[PBEsol on r2SCAN+rVV10 geometries] perovskite SrZrO3 with 1 Bi for Sr and 1 Na for Sr in 8 formula units, lowest arrangement found, stress-free, space group P1, pseudocubic axes a ≤ b ≤ c (remark: not checked against measurements; functionals give different space groups): average strontium Born charge along a = 2.46 e, average Born dynamical charge of Sr along b = 2.55 e, Born effective charge along c averaged over all Sr ions = 2.52 e, average bismuth Born charge along a = 4.69 e, average Born dynamical charge of Bi along b = 3.93 e, Born effective charge along c averaged over all Bi ions = 4.15 e
[PBEsol on r2SCAN+rVV10 geometries] Ruddlesden-Popper Sr4Hf3O10, (001) film at 0% biaxial strain, space group P21/c, the ideal Ruddlesden-Popper cell's axes a ≤ b (remark: not checked against measurements; the Ruddlesden-Popper cell can't hold tilts that may lower it): average strontium Born charge along a = 2.44 e, average Born dynamical charge of Sr along b = 2.44 e, Born effective charge along c averaged over all Sr ions = 2.59 e, average hafnium Born charge along a = 5.67 e, average Born dynamical charge of Hf along b = 5.67 e, Born effective charge along c averaged over all Hf ions = 5.37 e
[PBEsol on r2SCAN+rVV10 geometries] perovskite-type SrHfO3 co-doped on the Hf sublattice with 1 In and 1 Nb per 8 formula units, lowest-energy config. found, stress = 0, SG P-1, pseudocubic a ≤ b ≤ c (remark: not checked against measurements): average strontium Born charge along a = 2.48 e, average Born dynamical charge of Sr along b = 2.54 e, Born effective charge along c averaged over all Sr ions = 2.54 e, average hafnium Born charge along a = 5.76 e, average Born dynamical charge of Hf along b = 5.76 e, Born effective charge along c averaged over all Hf ions = 5.70 e